Computed values

compound & space group & theory & result \\
\hline
MgCuSi & Imm2 & r²SCAN & unscreened Drude plasma energy 5.62 eV; smallest principal value of unscreened ħω_p 5.16 eV; energy of the lowest plasmon mode 15.52 eV; solar absorptance of an opaque sample 43 %; fraction of daylight transmitted by a 10-nm-thick film 17 %; hyperbolic bandwidth 0.00 eV \\
monoclinic Ag1 Sc1 Zr2 & Cm, monoclinic & r²SCAN & unscreened Drude plasma energy 2.59 eV; smallest principal value of unscreened ħω_p 2.21 eV; energy of the lowest plasmon mode 13.56 eV; localized surface plasmon resonance quality factor −ε_1/ε_2 at 633 nm 0.16; solar absorptance of an opaque sample 39 %; fraction of daylight transmitted by a 10-nm-thick film 21 % \\
hexagonal Ca2 Mg1 Rh3 & P63/mmc, hexagonal & r²SCAN & unscreened Drude plasma energy 3.67 eV; smallest principal value of unscreened ħω_p 1.65 eV; energy of the lowest plasmon mode 7.85 eV; solar absorptance of an opaque sample 38 %; fraction of daylight transmitted by a 10-nm-thick film 23 %; hyperbolic bandwidth 0.00 eV \\
tetragonal Cu1 Pt5 Rh4 & P4/mmm, tetragonal & r²SCAN & unscreened Drude plasma energy 6.14 eV; smallest principal value of unscreened ħω_p 5.16 eV; localized surface plasmon resonance quality factor −ε_1/ε_2 at 633 nm 0.99; solar absorptance of an opaque sample 20 %; fraction of daylight transmitted by a 10-nm-thick film 15 %; hyperbolic bandwidth 0.00 eV \\
rhombohedral Au2 Sb1 Te1 & R-3m, rhombohedral & r²SCAN & unscreened Drude plasma energy 8.26 eV; smallest principal value of unscreened ħω_p 8.12 eV; energy of the lowest plasmon mode 7.39 eV; localized surface plasmon resonance quality factor −ε_1/ε_2 at 633 nm 1.2; solar absorptance of an opaque sample 20 %; fraction of daylight transmitted by a 10-nm-thick film 23 % \\
VFe4Co & P4/mmm & r²SCAN & unscreened Drude plasma energy 4.51 eV; smallest principal value of unscreened ħω_p 4.32 eV; energy of the lowest plasmon mode 7.07 eV; solar absorptance of an opaque sample 40 %; fraction of daylight transmitted by a 10-nm-thick film 20 %; hyperbolic bandwidth 0.00 eV \\
hexagonal Mg3 Ni1 Ru2 Sn3 & P-62m, hexagonal & r²SCAN & unscreened Drude plasma energy 3.39 eV; smallest principal value of unscreened ħω_p 2.92 eV; energy of the lowest plasmon mode 16.71 eV; solar absorptance of an opaque sample 47 %; fraction of daylight transmitted by a 10-nm-thick film 36 %; hyperbolic bandwidth 0.00 eV \\
tetragonal Er1 Pd2 Si2 & I4/mmm, tetragonal & r²SCAN & unscreened Drude plasma energy 5.60 eV; smallest principal value of unscreened ħω_p 4.78 eV; energy of the lowest plasmon mode 16.40 eV; localized surface plasmon resonance quality factor −ε_1/ε_2 at 633 nm 0.46; solar absorptance of an opaque sample 39 %; fraction of daylight transmitted by a 10-nm-thick film 42 % \\
orthorhombic Ga2 La1 Ni1 Zn1 & Imm2, orthorhombic & r²SCAN & unscreened Drude plasma energy 4.78 eV; smallest principal value of unscreened ħω_p 4.36 eV; energy of the lowest plasmon mode 13.53 eV; localized surface plasmon resonance quality factor −ε_1/ε_2 at 633 nm 0.24; solar absorptance of an opaque sample 39 %; fraction of daylight transmitted by a 10-nm-thick film 29 % \\
monoclinic Ca2 Ge2 Rh1 & C2/m, monoclinic & r²SCAN & unscreened Drude plasma energy 2.87 eV; smallest principal value of unscreened ħω_p 1.83 eV; energy of the lowest plasmon mode 14.69 eV; solar absorptance of an opaque sample 52 %; fraction of daylight transmitted by a 10-nm-thick film 31 %; hyperbolic bandwidth 0.00 eV \\
orthorhombic Rh5 Zn1 & Cmmm, orthorhombic & r²SCAN & unscreened Drude plasma energy 4.86 eV; smallest principal value of unscreened ħω_p 3.91 eV; energy of the lowest plasmon mode 22.20 eV; localized surface plasmon resonance quality factor −ε_1/ε_2 at 633 nm 0.80; solar absorptance of an opaque sample 22 %; fraction of daylight transmitted by a 10-nm-thick film 12 % \\
monoclinic Ag2 In1 & C2/c, monoclinic & r²SCAN & unscreened Drude plasma energy 7.66 eV; smallest principal value of unscreened ħω_p 7.44 eV; energy of the lowest plasmon mode 9.25 eV; localized surface plasmon resonance quality factor −ε_1/ε_2 at 633 nm 1.0; solar absorptance of an opaque sample 22 %; fraction of daylight transmitted by a 10-nm-thick film 25 % \\
tetragonal Ga4 Ni3 Ru1 & P4/mmm, tetragonal & r²SCAN & unscreened Drude plasma energy 5.38 eV; smallest principal value of unscreened ħω_p 3.59 eV; energy of the lowest plasmon mode 18.90 eV; localized surface plasmon resonance quality factor −ε_1/ε_2 at 633 nm 0.14; solar absorptance of an opaque sample 42 %; fraction of daylight transmitted by a 10-nm-thick film 33 % \\
BaSr2In9 & R-3m & r²SCAN & unscreened Drude plasma energy 4.48 eV; energy of the lowest plasmon mode 10.75 eV; localized surface plasmon resonance quality factor −ε_1/ε_2 at 633 nm 0.80; solar absorptance of an opaque sample 26 %; fraction of daylight transmitted by a 10-nm-thick film 22 %; hyperbolic bandwidth 0.00 eV \\
trigonal Al2 C2 Nb3 Ti1 & P3m1, trigonal & r²SCAN & unscreened Drude plasma energy 3.66 eV; smallest principal value of unscreened ħω_p 1.92 eV; energy of the lowest plasmon mode 19.10 eV; solar absorptance of an opaque sample 48 %; fraction of daylight transmitted by a 10-nm-thick film 29 %; hyperbolic bandwidth 0.00 eV \\
trigonal Ni1 Pt1 Sn2 & P-3m1, trigonal & r²SCAN & unscreened Drude plasma energy 7.11 eV; smallest principal value of unscreened ħω_p 5.26 eV; energy of the lowest plasmon mode 15.28 eV; localized surface plasmon resonance quality factor −ε_1/ε_2 at 633 nm 0.38; solar absorptance of an opaque sample 35 %; fraction of daylight transmitted by a 10-nm-thick film 32 % \\
Sc2IrGa8 & P4/mmm & r²SCAN & unscreened Drude plasma energy 5.22 eV; smallest principal value of unscreened ħω_p 4.10 eV; energy of the lowest plasmon mode 14.97 eV; localized surface plasmon resonance quality factor −ε_1/ε_2 at 633 nm 0.08; solar absorptance of an opaque sample 37 %; fraction of daylight transmitted by a 10-nm-thick film 16 % \\
tetragonal La5 Mg2 Y1 & I4/mmm, tetragonal & r²SCAN & unscreened Drude plasma energy 3.13 eV; smallest principal value of unscreened ħω_p 2.98 eV; energy of the lowest plasmon mode 10.25 eV; localized surface plasmon resonance quality factor −ε_1/ε_2 at 633 nm 0.57; solar absorptance of an opaque sample 32 %; fraction of daylight transmitted by a 10-nm-thick film 23 % \\
monoclinic Ag3 Br2 S2 & C2/m, monoclinic & r²SCAN & unscreened Drude plasma energy 2.12 eV; smallest principal value of unscreened ħω_p 1.39 eV; energy of the lowest plasmon mode 1.78 eV; width of the transparency window above the plasmon 0.00 eV; solar absorptance of an opaque sample 75 %; fraction of daylight transmitted by a 10-nm-thick film 88 % \\
orthorhombic Cu2 Ge3 La3 & Cmcm, orthorhombic & r²SCAN & unscreened Drude plasma energy 1.95 eV; smallest principal value of unscreened ħω_p 1.38 eV; energy of the lowest plasmon mode 13.39 eV; solar absorptance of an opaque sample 52 %; fraction of daylight transmitted by a 10-nm-thick film 29 %; hyperbolic bandwidth 0.00 eV \\
Ba2Ir4Sn3Sb & P-4m2 & r²SCAN & unscreened Drude plasma energy 3.16 eV; smallest principal value of unscreened ħω_p 1.45 eV; energy of the lowest plasmon mode 11.99 eV; localized surface plasmon resonance quality factor −ε_1/ε_2 at 633 nm 0.23; solar absorptance of an opaque sample 43 %; fraction of daylight transmitted by a 10-nm-thick film 34 % \\
orthorhombic Cu6 Mg5 Sc1 & Cmmm, orthorhombic & r²SCAN & unscreened Drude plasma energy 5.38 eV; smallest principal value of unscreened ħω_p 4.69 eV; energy of the lowest plasmon mode 12.61 eV; localized surface plasmon resonance quality factor −ε_1/ε_2 at 633 nm 1.2; solar absorptance of an opaque sample 23 %; fraction of daylight transmitted by a 10-nm-thick film 28 % \\
hexagonal Ag3 Ga3 Zn1 & P63/m, hexagonal & r²SCAN & unscreened Drude plasma energy 5.71 eV; smallest principal value of unscreened ħω_p 5.00 eV; energy of the lowest plasmon mode 11.37 eV; localized surface plasmon resonance quality factor −ε_1/ε_2 at 633 nm 1.2; solar absorptance of an opaque sample 18 %; fraction of daylight transmitted by a 10-nm-thick film 14 % \\
tetragonal Ag1 Ba5 Pt2 & I4/mcm, tetragonal & r²SCAN & unscreened Drude plasma energy 1.84 eV; smallest principal value of unscreened ħω_p 1.64 eV; energy of the lowest plasmon mode 7.40 eV; localized surface plasmon resonance quality factor −ε_1/ε_2 at 633 nm 0.26; solar absorptance of an opaque sample 46 %; fraction of daylight transmitted by a 10-nm-thick film 47 % \\